Q: What does r2SCAN meta-GGA give for Mg$_2$RhSc (space group I4/mmm)?
A: The 3d-projected electron count per Sc site in the occupied bands is 2.0, the occupied Sc 3d band center relative to the Fermi level is -2.07 eV, the 4d-projected electron count per Rh site in the occupied bands is 8.6 and the occupied Rh 4d band center relative to the Fermi level is -2.74 eV.

Q: What does r2SCAN meta-GGA give for Ni$_6$RhZn$_2$ (space group C2/m)?
A: The 3d-projected electron count per Ni site in the occupied bands is 8.9, the occupied Ni 3d band center relative to the Fermi level is -2.02 eV, the 4d-projected electron count per Rh site in the occupied bands is 8.6, the occupied Rh 4d band center relative to the Fermi level is -2.81 eV, the 3d-projected electron count per Zn site in the occupied bands is 10 and the occupied Zn 3d band center relative to the Fermi level is -7.36 eV.

Q: What does r²SCAN+U give for Np2BrF6 (space group C2/m)?
A: The 6d-projected electron count per Np site in the occupied bands is 1.1, the occupied Np 6d band center relative to the valence band maximum is -5.58 eV, the 5f-projected electron count per Np site in the occupied bands is 3.9, the occupied Np 5f band center relative to the valence band maximum is -1.06 eV, the 4p-projected electron count per Br site in the occupied bands is 5.2 and the occupied Br 4p band center relative to the valence band maximum is -2.08 eV.

Q: What does r²SCAN+U give for CsF$_8$Np$_2$ (space group C2/m)?
A: The 2p-projected electron count per F site in the occupied bands is 5.5 and the occupied F 2p band center relative to the Fermi level is -5.35 eV.